According to HSE06 on r2SCAN geometries, an O atom (bonded to 1 In and 2 Ga; 2.87 Å from the defect) at an O vacancy holding two H (charge +2; as one H on metal and a hydroxyl; the missing O was bonded to 2 Ga and 1 Zn; nearest metals Ga at 1.7 Å, Zn at 1.9 Å, Ga at 2.5 Å, Ga at 3.1 Å and In at 3.5 Å) in a-InGaZnO (In:Ga:Zn = 1:3:2) (remark: such values missed their lab check; a learned potential made the glass) has a C_Q(¹⁷O) of 6.03 MHz. At the r2SCAN level, an O atom (bonded to 3 Ga; 3.35 Å from the defect) at an O vacancy holding two H (charge 0; as two H on metals; the missing O was bonded to 2 In, 1 Ga and 1 Zn; nearest metals In at 1.8 Å, Ga at 2.1 Å, Zn at 2.4 Å, In at 2.4 Å and In at 3.4 Å) in a-InGaZnO (In:Ga:Zn = 2:3:1) (remark: such values missed their lab check; a learned potential made the glass) shows a C_Q(¹⁷O) of 5.58 MHz and an EFG asymmetry parameter η of 0.22. At the LAK on r2SCAN geometries level, an O atom (bonded to 1 In and 2 Ga at 1.91 to 2.05 Å) in a-InGaZnO (In:Ga:Zn = 1:2:1) (quenched structure 1, no defects) (remark: such values missed their lab check; a learned potential made the glass) shows a C_Q(¹⁷O) of 5.44 MHz. According to LAK on r2SCAN geometries, an O atom (bonded to 3 In and 1 Ga; 3.85 Å from the defect) at interstitial H (charge +1; as a hydroxyl; nearest metals Ga at 2.3 Å, Ga at 2.4 Å, In at 2.6 Å, Ga at 3.0 Å and Ga at 3.0 Å) in melt-quenched amorphous InGaZnO4 (quench rate 3 K/ps) (remark: such values missed their lab check; a learned potential made the glass) has a C_Q(¹⁷O) of 4.03 MHz. At the LAK on r2SCAN geometries level, an O atom (bonded to 4 Zn; 3.16 Å from the defect) at an O vacancy holding two H (charge 0; as two H on metals; the missing O was bonded to 4 Zn; nearest metals Zn at 1.7 Å, Zn at 1.8 Å, Zn at 2.8 Å, Zn at 2.9 Å and Zn at 3.7 Å) in amorphous oxide of Ga and Zn in the atomic ratio 1:5 (remark: such values missed their lab check; a learned potential made the glass) shows a C_Q(¹⁷O) of -2.64 MHz. At the LAK on r2SCAN geometries level, an O atom (bonded to 2 In and 2 Ga; 3.58 Å from the defect) at an O vacancy (charge 0; the missing O was bonded to 3 In and 1 Ga; nearest metals Ga at 1.7 Å, In at 2.0 Å, In at 2.5 Å, In at 2.7 Å and In at 3.2 Å) in amorphous In-Ga oxide (In:Ga = 1:1) (remark: such values missed their lab check; a learned potential made the glass; it may ionize in a larger cell) shows a C_Q(¹⁷O) of 1.87 MHz. At the LAK on r2SCAN geometries level, an O atom (bonded to 1 Ga and 2 Zn; 2.81 Å from the defect) at an O vacancy holding one H (charge +1; as H on metal; the missing O was bonded to 3 Ga; nearest metals Ga at 1.7 Å, Ga at 2.0 Å, Ga at 2.7 Å, Zn at 3.2 Å and Zn at 3.2 Å) in amorphous oxide of Ga and Zn in the atomic ratio 1:1 (remark: such values missed their lab check; a learned potential made the glass; the sign means little, as η is near 1) shows a C_Q(¹⁷O) of 4.43 MHz. According to r2SCAN, an O atom (bonded to 3 Ga at 1.82 to 2.08 Å) in amorphous oxide of In and Ga in the atomic ratio 1:5 (quenched structure 2, no defects) (remark: such values missed their lab check; a learned potential made the glass) has a C_Q(¹⁷O) of -4.46 MHz and an EFG asymmetry parameter η of 0.40.